crystal & space group & case & method & remark & density of states within about 0.2 eV of the Fermi level [states/eV per atom] \\
\hline
Ag$_4$Al$_5$ (100) & P-1, #2 & slab thickness = 8.1 Å & hybrid DFT (HSE06) & doubtful & 0.334 \\
SrPtGe (001) & P2$_1$3, #198 & slab thickness = 9.9 Å & DFT-PBEsol & - & 0.537 \\